Simulation summary

A pair made of a F interstitial and Nb incorporated on the Zr sublattice in monoclinic zirconia (charge -1, spin 1/2, about C1 symmetry, nucleus: Zr with 7 O at 2.06 to 2.24 Å, 3.42 Å from the atom with the most spin) was studied in HSE06, where its net spin on the atom (in its Voronoi cell) equals 0.006 electrons, its net s spin on the atom (in its PAW sphere) equals 0.002 electrons and its net d spin on the atom (in its PAW sphere) equals 0.004 electrons. Within PBEsol ΔSCF on r2SCAN+rVV10 geometries, a surface Al atom (bonded to 9 Al, and to Si of the adsorbate; 0.2 Å above the adsorbate-free surface's top heavy atom) beside reacted SiHCl3 (split into Cl2HSi (on Al) and Cl (on Al)) on bare (111)-oriented aluminum surface (surface coverage 0.91 nm⁻²) (remark: its lab check passed, but had no case like this; other products may be lower) is found to have a core-level Al 2p3/2 binding energy (from the Fermi level, calibrated to one measured line) of 72.60 eV and a core-level Al 2p3/2 binding-energy shift (relative to the substrate's own line) of -0.04 eV. An O atom (bonded to 3 In and 1 Ga; 3.80 Å from the defect) at an O vacancy (charge 0; the missing O was bonded to 2 In and 1 Ga; nearest metals In at 1.5 Å, In at 2.0 Å, Ga at 2.1 Å, Ga at 3.2 Å and Zn at 3.4 Å) in amorphous In-Ga-Zn oxide (In:Ga:Zn = 2:1:2) was studied in HSE06 on r2SCAN geometries (remark: such values missed their lab check; a learned potential made the glass), where its quadrupole coupling C_Q of ¹⁷O equals 1.47 MHz. An O atom (bonded to 4 Zn; 3.65 Å from the defect) at interstitial H (charge +1; as a hydroxyl; nearest metals Zn at 2.5 Å, Zn at 2.6 Å, Zn at 2.6 Å, Zn at 2.7 Å and Zn at 2.7 Å) in amorphous GaZnO_x (Ga/Zn = 1/5) was studied in r2SCAN (remark: not checked against measurements; a learned potential made the glass; includes a lasting rearrangement of the glass; without the cell's charged background, about 0.2 eV higher per unit of positive charge; with the core hole its sign may differ), where its initial-state O 1s binding-energy shift (relative to its element's mean in the defect-free film) equals -0.10 eV and its initial-state O 1s binding-energy shift (relative to the same atom without the defect) equals 0.00 eV. A C atom (in C5H4; bonded to 2 C, and to 2 W of the surface) of the adsorbed product of the step C5H5* → C5H4* + H* (earlier: Cp is adsorbed alone) on bare (110)-oriented tungsten surface (surface coverage 0.88 nm⁻²) was studied in RPBE ΔSCF on r2SCAN+rVV10 geometries (remark: its lab check passed, but had no case like this; the product may have lower forms), where its core-level C 1s binding energy (from the Fermi level, calibrated to one measured line) equals 284.06 eV. B diffusion along the Σ17 (530)[001] symmetric tilt grain boundary in bcc Mo was studied in RPBE (remark: the same calculation in r2SCAN missed its lab check), where its segregation energy from its most stable site in bulk Mo (negative if bound) equals -2.95 eV. InSb (F-43m) with Ge on 1.56% of the Sb sites (2.3×10²⁰ cm⁻³) (periodic array of neutral dopants, at the undoped r2SCAN+rVV10 lattice, no spin-orbit coupling) was studied in r2SCAN (remark: not checked against measurements), where its shift of the valence band edge on doping (aligned at the host's cores) equals 0.031 eV, its spectral weight kept by the valence band edge equals 99 %, its share of the valence band edge on Ge equals 1.5 %, its shift of the conduction band edge on doping (aligned at the host's cores) equals 0.012 eV, its spectral weight kept by the conduction band edge equals 100 % and its share of the conduction band edge on Ge equals 0.8 %. near-surface outward diffusion of atomic B in the Si-terminated PtSi(011) slab (b < a < c, 1.3×10¹⁴ B atoms/cm², outward from the best site 2.37 to 4.73 Å down to the best site in the top 2.37 Å) was studied in BEEF-vdW on rescaled rev-vdW-DF2 geometries (remark: not checked against measurements; a host atom moved far off its site), where its overall barrier (without zero-point energy) equals 1.04 eV. Cd diffusion via vacancies in OsAl (Pm-3m) (replacing osmium, with an osmium-site vacancy as its partner) was studied in optB86b-vdW on r2SCAN geometries (remark: the same calculation in r2SCAN missed its lab check; an upper bound), where its activation energy of diffusion at a fixed vacancy concentration equals 2.69 eV. Within HISS + one-dimensional multiphonon theory with HSE06 coupling, Al incorporated on the Si sublattice in zircon (ZrSiO4) (net magnetization 1 μB (q = 0), 0 μB (q = -1)) (remark: the same atoms are lower as another defect; from an extrapolated curve; near or past the s-wave limit, so it only shows fast capture; such values missed their lab check badly, and real capture can be far faster) is found to have a direct multiphonon capture cross-section at 300 K (hole capture at charge -1) of 1.9e-12 cm². Cl_i migration in titanium diboride (P6/mmm) (direction of highest diffusivity, in the (001) plane, exposed to Cl2 at 1 bar, treated as a dilute solid solution with no compound precipitation) was studied in PBEsol + harmonic transition-state theory on rescaled r2SCAN geometries and vibrations (remark: not checked against measurements; one hop wasn't confirmed by a DFT saddle, so a barrier may be higher), where its log10 of the permeability in atoms/(m s) (100 °C) equals -152.7, its log10 of the permeability in atoms/(m s) (400 °C) equals -76.9 and its log10 of the permeability in atoms/(m s) (800 °C) equals -41.7. Within r2SCAN+rVV10, the Nb adatom on single-layer 1T-SnS2 is found to have a distance to the nearest S atom (at the easiest hop's saddle) of 2.28 Å, a height above the clean surface's outermost atom (at the easiest hop's saddle) of 0.01 Å, a Bader charge (at the easiest hop's saddle) of 1.43 e and a magnitude of its Hirshfeld spin moment (at the easiest hop's saddle) of 0.75 μB. An ordered monolayer of the thiol C11H25NS (R-SH → RS* + H*, R = 11-aminoundecyl, H* on a surface anion) on bare anatase TiO2(101) slab (molecular coverage 3.45 nm⁻², 2 per periodic cell) was studied in rev-vdW-DF2 (remark: this kind of calculation missed its lab check; such changes were mostly too negative; protons moved, so the layer isn't quite the equation's product), where its change in work function on coating (the step in the vacuum level, with no band bending) equals -0.56 eV. WCl5 adsorbed on the chlorine-terminated Si0.5Ge0.5(100) surface with a (2×1) dimer reconstruction and a single Cl on each dimer atom (associative (non-dissociative) adsorption at 0.82 nm⁻²) was studied in r2SCAN+rVV10 (remark: one random arrangement of the alloy), where its net Bader charge on the adsorbate equals 0.00 e, its vacuum level shift on adsorption equals 0.18 eV and its magnitude of the adsorbate's Hirshfeld spin moment equals 1.00 μB. H_i in a-In-Sn-Zn-O (In:Sn:Zn = 3:1:2) (sample #3, 145 atoms) was studied in HISS (remark: a learned potential made the glass; not checked against measurements), where its transition level below conduction band (+1/-1, between each charge's most stable site, counting only the hydride at -1) equals -0.90 eV and its transition level below conduction band (+1/-1, between each charge's most stable site) equals -0.44 eV. Within LAK on r2SCAN geometries, a Zn atom (bonded to 4 O; 3.35 Å from the defect) at interstitial H (charge +1; as a hydroxyl; nearest metals Ga at 2.4 Å, In at 2.6 Å, Zn at 2.9 Å, In at 3.1 Å and In at 3.2 Å) in amorphous InGaZnO_x (In/Ga/Zn molar ratio 5/1/6) (remark: such values missed their lab check; a learned potential made the glass) is found to have a quadrupole coupling C_Q of ⁶⁷Zn of -18.5 MHz.